First-principles data

Crystal & Case & Functional & Remark & Result \\
\hline
near-interface W_Zn plus H in an a-HfO$_{2}$/a-InGaZn$_{4}$O$_{7}$ stack & in the amorphous HfO$_{2}$, 0.3 Å away from interface 1 & HISS & one site in one model; includes a wider rearrangement of the stack; not checked against measurements & dissociation energy for release of a free H atom, defect charge q = +3 in both initial and final states 1.05 eV; dissociation energy for release of a free H atom, defect charge q = +2 in both initial and final states 1.44 eV \\
V_Si–H complex near the interface of Si$_{3}$N$_{4}$ on Si(001) & 3.8 angstroms inside the silicon from interface 1 & HISS & one site in one model; the passivant doesn't stay bonded at the defect; includes a wider rearrangement of the stack; not checked against measurements & dissociation energy for release of a free H atom, defect charge q = +1 in both initial and final states 3.18 eV \\
missing O atom with H added, near the boundary of amorphous Al$_{2}$O$_{3}$ on amorphous SiO$_{2}$ & in the amorphous SiO$_{2}$, 0.5 Å away from interface 1 & HSE06 hybrid DFT & one site in one model; the defect moves or rebonds away from this site; includes a wider rearrangement of the stack; not checked against measurements & dissociation energy for release of a free H atom, defect charge q = 0 in both initial and final states 1.33 eV; dissociation energy for release of a free H atom, defect charge q = -1 in both initial and final states 4.07 eV; binding energy of H relative to a free H atom (positive if bound), Fermi level at the CBM of amorphous Al$_{2}$O$_{3}$ 2.81 eV \\
dangling bond on twofold Al-coordinated O with H added near the interface between amorphous Al$_{2}$O$_{3}$ and a WSe$_{2}$ monolayer & in the amorphous Al$_{2}$O$_{3}$, 1.5 Å away from interface 1 & HISS & one site in one model; includes a wider rearrangement of the stack; a lower structure may be missing; not checked against measurements & dissociation energy for release of a free H atom, defect charge q = 0 in both initial and final states 5.39 eV \\
near-interface N_O plus H in an a-SiO$_{2}$/a-InGaZnO$_{4}$ stack & in the amorphous InGaZnO$_{4}$, 3.0 Å away from interface 1 & HISS & one site in one model; includes a wider rearrangement of the stack; the passivant doesn't stay bonded at the defect; not checked against measurements & dissociation energy for release of a free H atom, defect charge q = +2 in both initial and final states 4.19 eV \\
Si on Ga's site with added H near the interface of Al2O3 on GaN(0001) & Ga-face GaN(0001)/Al$_{2}$O$_{3}$, interface no. 1, 0.9 Å on the GaN side & HISS & one site in one model; not checked against measurements & binding energy with respect to free atomic hydrogen for a Fermi level at the GaN conduction-band edge (positive means favourable) 2.36 eV \\
near-interface Ga dangling bond (three N neighbours) with an extra H, Si$_{3}$N$_{4}$ on polar-face GaN & Ga-face GaN(0001)/Si$_{3}$N$_{4}$, interface no. 1, 0.6 Å on the GaN side & HSE06 hybrid DFT & one site in one model; a lower structure may be missing; not checked against measurements & energy cost of removing the bound H as a free atom with E$_{F}$ at mid-gap of GaN 2.37 eV \\
near-interface N_O plus H in an a-Al$_{2}$O$_{3}$/a-InGaZn$_{4}$O$_{7}$ stack & in the amorphous InGaZn$_{4}$O$_{7}$, 2.2 Å away from interface 1 & HISS & one site in one model; includes a wider rearrangement of the stack; the passivant doesn't stay bonded at the defect; its depth differs with its charge; not checked against measurements & dissociation energy for release of a free H atom, defect charge q = +5 in both initial and final states 4.02 eV; dissociation energy for release of a free H atom, defect charge q = +2 in both initial and final states 3.25 eV; detachment energy of hydrogen as a free atom when the Fermi level lies at midgap of amorphous InGaZn$_{4}$O$_{7}$ 3.78 eV \\
V_O–H pair near the orthorhombic Hf$_{0.5}$Zr$_{0.5}$O$_{2}$(100)/amorphous SiO$_{2}$ heterointerface & in the amorphous SiO$_{2}$, 5.7 Å away from interface 1 & HSE06 hybrid DFT & one site in one model; not checked against measurements & dissociation energy for release of a free H atom, defect charge q = 0 in both initial and final states 1.81 eV; binding energy (positive if bound) relative to a free H atom (Fermi level at the CBM of orthorhombic Hf0.5Zr0.5O2) 2.21 eV \\
O vacancy with added H near the interface of SiO2 on the polar faces of 4H-SiC (model 3) & in a-SiO$_{2}$ 0.8 Å from interface 1, the Si-face 4H-SiC(0001)/a-SiO$_{2}$ interface & r2SCAN meta-GGA & one site in one model; the carrier is trapped on other atoms nearby; its depth differs with its charge; not checked against measurements & dissociation energy for release of a free H atom, defect charge q = -1 in both initial and final states 2.03 eV \\
Si vacancy with added H near the interface of pseudomorphic Si0.75Ge0.25 on Si(001) & 3.4 angstroms inside the silicon from interface 1 & HSE06 hybrid DFT & one site in one model; a nearby site is lower; a lower state of another sort isn't counted; not checked against measurements & dissociation energy for release of a free H atom, defect charge q = 0 in both initial and final states 3.06 eV; binding energy of H in the p-type limit (E$_{F}$ at the Si$_{0.75}$Ge$_{0.25}$ VBM, free-atom reference, positive if bound) 3.06 eV; energy cost of removing the bound H as a free atom with E$_{F}$ at mid-gap of Si$_{0.75}$Ge$_{0.25}$ 3.06 eV \\
Pt on Si's site with added H near the SiO$_{2}$/Si(001) interface, model 3 & 3.4 angstroms inside the silicon from interface 1 & HISS & one site in one model; not checked against measurements & dissociation energy for release of a free H atom, defect charge q = +1 in both initial and final states 2.72 eV; dissociation energy for release of a free H atom, defect charge q = -1 in both initial and final states 2.71 eV; dissociation energy for release of a free H atom, defect charge q = -2 in both initial and final states 2.74 eV; binding energy relative to an isolated H atom with the Fermi level at the Si valence band maximum (positive = bound) 2.68 eV; energy required to remove H as a free atom with E$_{F}$ at the center of the Si bandgap 2.35 eV; hydrogen binding energy referenced to the free atom for a Fermi level at the silicon conduction band edge (positive when bound) 2.71 eV \\
C on O's site with added H near the interface of amorphous HfO2 on amorphous InGaZnO4 & 6.7 Å into the amorphous InGaZnO4 from interface 1 & HISS & one site in one model; a nearby site is lower; a lower state of another sort isn't counted; includes a wider rearrangement of the stack; the passivant doesn't stay bonded at the defect; an unsure charge correction; its depth differs with its charge; not checked against measurements & dissociation energy for release of a free H atom, defect charge q = +3 in both initial and final states 4.76 eV \\
a Ga dangling bond (backed by three N) with added H near the interface of Al2SiO5 on GaN(0001) & 0.8 Å into the GaN from interface 1, the Ga face, (0001), of GaN against Al2SiO5 & HSE06 hybrid DFT & one site in one model; a lower structure may be missing; a form with H as a separate proton is probably lower; not checked against measurements & dissociation energy for release of a free H atom, defect charge q = 0 in both initial and final states 3.11 eV; binding energy of H in the p-type limit (E$_{F}$ at the GaN VBM, free-atom reference, positive if bound) 0.20 eV \\